| compound | symmetry | system | functional | remark | result |
|---|---|---|---|---|---|
| YSc2N3 | P4/nmm, no. 129 | - | HLE16 | - | calculated minimum direct band gap 0.489 eV |
| CoAl12 | Im-3 | - | DFT (PBEsol) | - | mean atomic volume 16 A^3/atom |
| Zn5In2Te4Se4 | C2, no. 5 | - | hybrid DFT (HSE06) | - | avg. distance from Se to its 3 NNs 2.530 Å; avg. distance from Te to its 3 NNs 2.669 Å |
| KNa2VSe4 | I-42m | - | PET-OMAD-S (machine-learned potential) | doubtful: the cell is unstable against strain in DFT | C11 41.71 GPa; C12 16.57 GPa; C13 13.62 GPa; C33 22.69 GPa; C44 4.06 GPa |
| CoNiCuAl3 | P4mm | Fe substituting for Ni, 1 in 4 | r2SCAN+rVV10 | - | electronic DOS in a window of about ±0.4 eV centered on the Fermi energy 0.312 states/eV per atom; spin polarisation of the electronic states near the Fermi level 8.63 %; net spin magnetic moment per cell 3.439 μ_B; maximum atom-resolved spin moment 1.408 μ_B |
| AuCuSi | F-43m, no. 216 | neutral interstitial O (O_i), 24-atom supercell | hybrid DFT (HSE06) | - | electronic DOS in a window of about ±0.4 eV centered on the Fermi energy 0.274 states/eV per atom |
| (100)-oriented Ba3Sr3Mg2 surface | Immm, no. 71 | d_slab = 8.9 Å | HISS | - | WF 2.5 eV |
| (11-20)-oriented Ag6Al surface | R-3, no. 148 | d_slab = 3.8 Å | DFT-LDA | doubtful | electronic DOS in a window of about ±0.2 eV centered on the Fermi energy 0.312 states/eV per atom |
| Rh5CuAl4 | P4/mmm, no. 123 | - | DFT (PBEsol) | - | E_f -0.9 eV per atom |
| Ta2TiNb3Mo10 | Amm2, no. 38 | - | DFT (r2SCAN) | - | E_f -0.1 eV per atom |
| Fe5CoRh2 | I4/mmm, no. 139 | - | DFT (PBEsol) | - | aggregate shear-wave velocity V_S 3.269 km s⁻¹; Debye temperature Θ_D from the average sound velocity 472.6 K |
| SnGe2C | P-6m2 | neutral Ge vacancy (next to 4 Ge), 32-atom cell, from the pure elements | DFT-LDA | doubtful: it includes the strain energy of another functional's geometry | formation enthalpy 1.3 eV |